Calculated properties

Formula; System; Theory; Remark; ΔE_seg (bulk Ir substitutional reference, negative = exothermic segregation) [eV]
interfacial Cu at coincident Ir(111)/TiN(001); on the most open Ir position, 1 solute per 1.02 nm², 16:11 surface-cell ratio, 4.3° in-plane rotation, TiN under 3.6% and 0.3% strain; DFT (r2SCAN); "not checked against measurements; an idealized interface, with no sites tried inside the TiN"; -0.09